Calculated properties

[r2SCAN+U] BaV3O8 (P21/m): mean on site force constant (Ba) = 60 N/m, mean on site force constant (V) = 663 N/m, mean on site force constant (O) = 248 N/m
[r2SCAN+rVV10] AgScP2Se6 (P-31c) (remark: without LO-TO splitting): highest zone-center phonon = 484 cm-1
[PBEsol + SOC] Sn2Al2Ba3 (Immm): plasma energy (a) = 2.8 eV, plasma energy (b) = 2.0 eV, plasma energy (c) = 0.73 eV
[r²SCAN] KLiO (Cmce): formation energy = -1.57 eV/atom